Calculated properties

VFe3 in Fm-3m
functional: DFT (r2SCAN)
mean V Bader volume: 10.2 Å^3
mean Fe Bader volume: 12.7 Å^3

Er5NiPb3 in P6_3/mcm, No. 193
functional: DFT (r2SCAN)
mean Er Bader volume: 18.4 Å^3
mean Ni Bader volume: 22.9 Å^3
mean Pb Bader volume: 39.4 Å^3

Pd2VSe4 in C2/m
functional: DFT (r2SCAN)
mean Pd Bader volume: 16.4 Å^3
mean V Bader volume: 10.3 Å^3
mean Se Bader volume: 23.2 Å^3

LaPd2Al in P63/mmc
functional: DFT (r2SCAN)
mean La Bader volume: 22.3 Å^3
mean Pd Bader volume: 24.8 Å^3
mean Al Bader volume: 11.3 Å^3

Fe2Pd4Pt in Immm, No. 71
functional: DFT (r2SCAN)
mean Fe Bader volume: 10.7 Å^3
mean Pd Bader volume: 15.7 Å^3
mean Pt Bader volume: 18.1 Å^3

Mg5Rh6Si in Cmmm, No. 65
functional: DFT (r2SCAN)
mean Mg Bader volume: 5.0 Å^3
mean Rh Bader volume: 22.3 Å^3
mean Si Bader volume: 11.6 Å^3

Tl3Er2TmS6 in C2/m, No. 12
functional: r²SCAN+rVV10
mean Tl Bader volume: 28.9 Å^3
mean Er Bader volume: 14.8 Å^3
mean Tm Bader volume: 14.4 Å^3
mean S Bader volume: 28.4 Å^3

Ca2Au3 in P4/mbm, No. 127
functional: DFT (r2SCAN)
mean Ca Bader volume: 13.5 Å^3
mean Au Bader volume: 29.6 Å^3

CsAg2CeF8 in I422
functional: DFT (r2SCAN)
mean Cs Bader volume: 33.6 Å^3
mean Ag Bader volume: 19.8 Å^3
mean Ce Bader volume: 14.7 Å^3
mean F Bader volume: 14.9 Å^3

PdPt3Sb2 in C2/m, No. 12
functional: DFT (r2SCAN)
mean Pd Bader volume: 16.7 Å^3
mean Pt Bader volume: 19.3 Å^3
mean Sb Bader volume: 17.3 Å^3

AgAuSn2Te4 in P2/m, No. 10
functional: r²SCAN+rVV10
mean Ag Bader volume: 20.2 Å^3
mean Au Bader volume: 23.4 Å^3
mean Sn Bader volume: 23.3 Å^3
mean Te Bader volume: 31.3 Å^3

FeNiAu2 in P4mm, No. 99
functional: DFT (r2SCAN)
mean Fe Bader volume: 10.6 Å^3
mean Ni Bader volume: 11.5 Å^3
mean Au Bader volume: 18.1 Å^3

RbLaP4O12 in P2_1, No. 4
functional: DFT (r2SCAN)
mean Rb Bader volume: 26.3 Å^3
mean La Bader volume: 18.1 Å^3
mean P Bader volume: 2.9 Å^3
mean O Bader volume: 16.8 Å^3

Ta3Se4 in P63/m
functional: DFT (r2SCAN)
mean Ta Bader volume: 14.5 Å^3
mean Se Bader volume: 25.4 Å^3

Ti5Pd6Sn in Immm, No. 71
functional: DFT (r2SCAN)
mean Ti Bader volume: 10.8 Å^3
mean Pd Bader volume: 19.6 Å^3
mean Sn Bader volume: 18.5 Å^3

Hf5FeZn4 in P4/mmm, No. 123
functional: DFT (r2SCAN)
mean Hf Bader volume: 16.1 Å^3
mean Fe Bader volume: 18.1 Å^3
mean Zn Bader volume: 18.7 Å^3

Sr3Pd2Ge3 in Cmcm, No. 63
functional: DFT (r2SCAN)
mean Sr Bader volume: 20.0 Å^3
mean Pd Bader volume: 25.1 Å^3
mean Ge Bader volume: 28.1 Å^3

Y6IrCu2 in Immm, No. 71
functional: DFT (r2SCAN)
mean Y Bader volume: 20.4 Å^3
mean Ir Bader volume: 41.7 Å^3
mean Cu Bader volume: 26.5 Å^3

C12H13Cl3O in P21
functional: r²SCAN+rVV10
mean C Bader volume: 9.5 Å^3
mean H Bader volume: 6.4 Å^3
mean O Bader volume: 16.7 Å^3
mean Cl Bader volume: 29.0 Å^3

KHPo in Pm, No. 6
functional: r²SCAN+rVV10
mean K Bader volume: 23.8 Å^3
mean H Bader volume: 8.4 Å^3
mean Po Bader volume: 56.5 Å^3

Y5Bi4P in I4/m
functional: r²SCAN+rVV10
mean Y Bader volume: 17.0 Å^3
mean Bi Bader volume: 43.4 Å^3
mean P Bader volume: 35.4 Å^3

Sc6NiP2 in P-62m, No. 189
functional: DFT (r2SCAN)
mean Sc Bader volume: 13.2 Å^3
mean Ni Bader volume: 31.4 Å^3
mean P Bader volume: 29.6 Å^3

RbCd(CO3)F in P-6c2, No. 188
functional: DFT (r2SCAN)
mean Rb Bader volume: 24.3 Å^3
mean Cd Bader volume: 15.2 Å^3
mean C Bader volume: 3.5 Å^3
mean O Bader volume: 15.0 Å^3
mean F Bader volume: 16.7 Å^3

Ag15InGa4 in P4/mmm
functional: DFT (r2SCAN)
mean Ag Bader volume: 17.6 Å^3
mean In Bader volume: 18.2 Å^3
mean Ga Bader volume: 15.7 Å^3

LaFe2B6 in Immm
functional: DFT (r2SCAN)
mean La Bader volume: 17.2 Å^3
mean Fe Bader volume: 9.3 Å^3
mean B Bader volume: 8.2 Å^3

Y3Pd12Bi in P4/mmm
functional: DFT (r2SCAN)
mean Y Bader volume: 13.2 Å^3
mean Pd Bader volume: 18.0 Å^3
mean Bi Bader volume: 18.5 Å^3

Fr2VSe3 in Cmcm, No. 63
functional: r²SCAN+rVV10
mean Fr Bader volume: 42.8 Å^3
mean V Bader volume: 10.9 Å^3
mean Se Bader volume: 37.5 Å^3

AgBiGe2S6 in C2/c
functional: DFT (r2SCAN)
mean Ag Bader volume: 20.3 Å^3
mean Bi Bader volume: 22.8 Å^3
mean Ge Bader volume: 13.4 Å^3
mean S Bader volume: 27.8 Å^3

Nb4V3Rh in P4/mmm, No. 123
functional: DFT (r2SCAN)
mean Nb Bader volume: 16.7 Å^3
mean V Bader volume: 12.8 Å^3
mean Rh Bader volume: 20.2 Å^3

CsTaSiS5 in P-1, No. 2
functional: r²SCAN+rVV10
mean Cs Bader volume: 36.0 Å^3
mean Ta Bader volume: 12.1 Å^3
mean Si Bader volume: 5.6 Å^3
mean S Bader volume: 29.9 Å^3

Ba3Zn5In2O11 in F-43m, No. 216
functional: DFT (r2SCAN)
mean Ba Bader volume: 23.8 Å^3
mean Zn Bader volume: 10.3 Å^3
mean In Bader volume: 11.6 Å^3
mean O Bader volume: 13.8 Å^3

La2CuSiN in P2_1/m, No. 11
functional: DFT (r2SCAN)
mean La Bader volume: 22.3 Å^3
mean Cu Bader volume: 16.3 Å^3
mean Si Bader volume: 29.3 Å^3
mean N Bader volume: 15.4 Å^3